Computed values

| compound | symmetry | system | functional | remark | result |
|---|---|---|---|---|---|
| Pb4STeSe2 | P21/m | - | PET-OMAD-S (machine-learned potential) | - | bulk modulus B 47 GPa |
| PdCrO4 | Cmmm | (100) surface, 9.4 Å film | r²SCAN+rVV10 | - | work function φ 7.2 eV |
| HfSb₂ | I4/mcm | Zr atom occupying a Hf lattice site (Zr_Hf), site fraction 1/8 | r²SCAN+SOC | doubtful: it includes the strain energy of another functional's geometry | substitution energy E_sub -0.5 eV |
| Ca₂Ru₂O₇ | I4₁/amd | - | PBEsol | - | near-Fermi-level density of states (DOS, window half-width ≈ 0.4 eV) 0.654 states/eV per atom |
| Ti3VPd8 | C2/m | - | r2SCAN | - | near-Fermi-level density of states (DOS, window half-width ≈ 0.4 eV) 0.631 states/eV per atom; spin polarization P close to the Fermi level 2.23 %; highest spin moment of any atom 1.749 Bohr magnetons; formation energy referenced to the Immm phases of VPd₂ and TiPd₂ -5.337 meV/atom |
| C40 MoSi₂ | - | - | SCAN+rVV10 | - | computed widest band gap in the vicinity of the Fermi level 0.254 eV; computed HOMO-LUMO gap 0.254 eV |
| Cu₂SiS₃ | Fdd2 | (010) face, t_film = 11.0 Å | LDA | - | E_vac − E_VBM 5.3 eV |
| TiAgZn₆ | P4/mmm | Al atom occupying a Zn lattice site (Al_Zn) (next to 2 Ag, 2 Ti and 8 Zn), site fraction 1/24 | HSE06 | - | near-Fermi-level density of states (DOS, window half-width ≈ 0.4 eV) 0.273 states/eV per atom |
| Ti₂As | Pnma | - | LDA | - | near-Fermi-level density of states (DOS, window half-width ≈ 0.4 eV) 0.860 states/eV per atom |
| TiWCoPt | Pmmm | neutral vacancy on the Pt sublattice (V_Pt), 32-atom supercell | HSE06 | - | near-Fermi-level density of states (DOS, window half-width ≈ 0.4 eV) 0.673 states/eV per atom |
| Hf5MnSb2 | I4/mcm | (101) surface, 7.3 Å film | r2SCAN | doubtful: it includes the strain energy of another functional's geometry | surface energy 1.8 J m-2 |
| La₂Zn₆Ge₃ | P6̄2m | - | HSEsol | - | computed band-gap energy 0.0 eV |